Crystal; Symmetry; System; Functional; Mean distance to the nearest neighbour [Å]; Distance between the film's outermost nuclei [Å]; Shortest distance between two atoms [Å]
monoclinic In3Ni7; C2/m, no. 12; (010) slab, 3.8 Å thick film; DFT (r2SCAN); 2.435; 2.762; 2.361